First-principles data

formula	system	functional	remark	ionisation energy (from the bulk band edge, mean of both faces) [eV]
a free-standing (110) film of 8 cation layers cut from monoclinic (P21/c) HfO2	1×2 cell, bare	one-shot HSE06 on r2SCAN+rVV10 orbitals and geometries	this method missed its lab check; the k-mesh can miss a band edge	6.93